Computed values

Rh5Ge3 (101) (No. 55) by r²SCAN -> surface energy 1.75 J m⁻²
Rh3Sn4 (201) (No. 62) by r²SCAN -> surface energy 1.02 J m⁻²
Y2BeC2 (I4/mmm), (103) surface by r²SCAN+rVV10 -> surface energy 1.59 J m⁻²
AgMg2InSe4 (11-2) (No. 8) by r²SCAN -> surface energy 0.46 J m⁻²
Mo2O3 (R-3c), (01-12) surface by r²SCAN -> surface energy 1.86 J m⁻²
Ti6Zn2N (10-10) (No. 164) by r²SCAN -> surface energy 1.99 J m⁻²
Cu16HgZn7Ge8S32 (212) (No. 111) by r²SCAN (remark: may be polar) -> surface energy 0.59 J m⁻²
Y4Ga2O (103) (No. 139) by r²SCAN+rVV10 -> surface energy 1.30 J m⁻²
α-Ti (10-12) (No. 194) by r²SCAN -> surface energy 2.18 J m⁻² [lab value: Ti (P63/mmc): mean surface energy = 1.7 J/m²]
Ba4Al2Te2S5 (P4/mbm), (110) surface by r²SCAN -> surface energy 0.57 J m⁻²
Ag2HgSnSe4 (103) (No. 82) by r²SCAN+rVV10 -> surface energy 0.44 J m⁻²
Ba2Ge (Pnma), (001) surface by r²SCAN -> surface energy 0.44 J m⁻²
NaNd5Se8 (110) (No. 82), another termination by r²SCAN+rVV10 -> surface energy 0.77 J m⁻²
Nb4SiC2 (023) (No. 63) by r²SCAN -> surface energy 2.42 J m⁻²
Ta2V3Si (11-23) (No. 194) by r²SCAN -> surface energy 2.91 J m⁻²
Sc5Ru (100) (No. 12) by r²SCAN+rVV10 -> surface energy 1.24 J m⁻²
Sc17VB36 (11-23) (No. 166) by r²SCAN -> surface energy 2.81 J m⁻²
Ca2Ir (Fm-3m), (211) surface by r²SCAN -> surface energy 0.82 J m⁻²
SrCu2GeS4 (01-11) (No. 154) by r²SCAN (remark: may be polar) -> surface energy 0.59 J m⁻²
NaInSn2 (010) (No. 19) by r²SCAN -> surface energy 0.52 J m⁻²
CoAl7Si8O28 (P1), (10-1) surface by r²SCAN (remark: may be polar) -> surface energy 1.09 J m⁻²
AgPN2 (112) (No. 122) by r²SCAN -> surface energy 1.66 J m⁻²
BaPdGe3 (110) (No. 107) by r²SCAN -> surface energy 0.74 J m⁻²
VW (Cmmm), (010) surface by r²SCAN -> surface energy 3.12 J m⁻²
Gd2Ni2O5 (102) (No. 123) by r²SCAN+U -> surface energy 0.54 J m⁻²
Zn2SnSiP4 (101) (No. 82) by r²SCAN+rVV10 (remark: may be polar) -> surface energy 1.18 J m⁻²
In3Sn (11-1) (No. 12) by RPBE -> surface energy 0.24 J m⁻²
Ti8Rh7Al15 (101) (No. 44) by r²SCAN -> surface energy 2.10 J m⁻²
CaHf2N3 (10-12) (No. 164) by r²SCAN -> surface energy 1.36 J m⁻²
In6WO12 (0001) (No. 148) by r²SCAN+rVV10 -> surface energy 0.98 J m⁻²
Hf2Ga2Al (120) (No. 43) by r²SCAN -> surface energy 1.73 J m⁻²
Ti2MoPb (Fm-3m), (331) surface by r²SCAN -> surface energy 1.55 J m⁻²